Calculated properties

Formula  Space group  Case  Method  Result
MoWSi2  Imm2  -  PBEsol+DMFT  maximum dynamically screened moment of a d shell in the paramagnetic state 0.021 μB; maximum equal-time d-shell moment 1.709 μB; quasiparticle mass renormalisation 1.052
W3Mo  Immm  -  PBEsol+DMFT  maximum dynamically screened moment of a d shell in the paramagnetic state 0.000 μB; maximum equal-time d-shell moment 1.714 μB; quasiparticle mass renormalisation 1.027
ZnPt2Rh  Cmmm  -4.5% isotropic strain within the (001) plane  PBEsol+DMFT  maximum dynamically screened moment of a d shell in the paramagnetic state 0.136 μB; maximum equal-time d-shell moment 1.240 μB; quasiparticle mass renormalisation 1.114
Zn2RhCa  R3m  in the CaAgZn2 lattice  PBEsol+DMFT  maximum dynamically screened moment of a d shell in the paramagnetic state 0.040 μB; maximum equal-time d-shell moment 0.944 μB; quasiparticle mass renormalisation 1.037
Nb2IrCo3  R-3m  -  PBEsol+DMFT  maximum dynamically screened moment of a d shell in the paramagnetic state 0.330 μB; maximum equal-time d-shell moment 1.750 μB; quasiparticle mass renormalisation 1.391
Mn3WB8  Fmmm  -  PBEsol+DMFT  maximum dynamically screened moment of a d shell in the paramagnetic state 2.624 μB; maximum equal-time d-shell moment 3.034 μB
WTi2  P-3m1  -  PBEsol+DMFT  maximum dynamically screened moment of a d shell in the paramagnetic state 0.172 μB; maximum equal-time d-shell moment 1.637 μB; quasiparticle mass renormalisation 1.136
Cu4SO3  I-42m  -  PBEsol+DMFT  maximum dynamically screened moment of a d shell in the paramagnetic state 0.054 μB; maximum equal-time d-shell moment 0.592 μB; quasiparticle mass renormalisation 1.084
RuOsP4  P2/m  -  PBEsol+DMFT  maximum dynamically screened moment of a d shell in the paramagnetic state 0.031 μB; maximum equal-time d-shell moment 1.403 μB
Ti2C  P-3m1  -  PBEsol+DMFT  maximum dynamically screened moment of a d shell in the paramagnetic state 0.119 μB; maximum equal-time d-shell moment 1.560 μB; quasiparticle mass renormalisation 1.133
Mo2Ta  P4/nmm  -  PBEsol+DMFT  maximum dynamically screened moment of a d shell in the paramagnetic state 0.089 μB; maximum equal-time d-shell moment 1.754 μB; quasiparticle mass renormalisation 1.055
MnInAl  Pmmm  -  PBEsol+DMFT  maximum dynamically screened moment of a d shell in the paramagnetic state 1.786 μB; maximum equal-time d-shell moment 2.543 μB; quasiparticle mass renormalisation 4.078
Al3CoTi2  R-3m  at 8 gigapascals  PBEsol+DMFT  maximum dynamically screened moment of a d shell in the paramagnetic state 0.291 μB; maximum equal-time d-shell moment 1.650 μB; quasiparticle mass renormalisation 1.284
Cu2TiAs2  P-3m1  on the lattice of Cu2HfAs2  PBEsol+DMFT  maximum dynamically screened moment of a d shell in the paramagnetic state 0.178 μB; maximum equal-time d-shell moment 1.597 μB; quasiparticle mass renormalisation 1.204
Ni3Rh  I4/mmm  in the CoNi3 lattice  PBEsol+DMFT  maximum dynamically screened moment of a d shell in the paramagnetic state 0.220 μB; maximum equal-time d-shell moment 1.224 μB; quasiparticle mass renormalisation 1.663
AlTiSc2C  P4/mmm  -  PBEsol+DMFT  maximum dynamically screened moment of a d shell in the paramagnetic state 0.168 μB; maximum equal-time d-shell moment 1.585 μB; quasiparticle mass renormalisation 1.122